Simulation summary

crystal; symmetry; system; functional; result
MgZr4O9; No. 12; -; r²SCAN; average volume per atom 12 Å³/atom
SrSc2O2; I4/mmm; -; r2SCAN+rVV10; total magnetic moment per atom 0.0 Bohr magnetons per atom
Ag3Au2Sn; R32; (01-12) surface; r²SCAN; surface formation energy 0.8 J/m^2
NdMg4Ga2; Cmmm; -; r²SCAN; bulk modulus B_0 53 GPa
Ba3IrO6; No. 12; -; r²SCAN; E_form -2.2 eV atom⁻¹
KPdP; No. 198; -; r²SCAN; average volume per atom 23 Å³/atom
CaSc2O4; Pnma; (100) surface; r²SCAN; surface formation energy 1.3 J/m^2
AgCuZnSnSe4; I-4; temperature: 300; Boltzmann equation in PET-MAD, on a structure that the potential relaxed and DFT didn't; "wave-like tunneling fraction of κ_L at 300 K from the Boltzmann transport equation with a machine learning potential 6.79 %; relative contribution of four-phonon processes to the scattering of heat-carrying modes at 300 K, from the Boltzmann transport equation with a machine-learned potential 23.2 %; thermal-conductivity-weighted median phonon mean free path at 300 K from the BTE with a machine-learning interatomic potential 73.9 nm; a-axis lattice thermal conductivity at 300 K (BTE, machine-learned potential) 1.80 W/m-K; κ_ph,b (300 K, MLIP + BTE) 1.80 W/m-K; c-axis κ_lat at 300 K from Boltzmann transport with a machine-learned force field 1.64 W/m-K"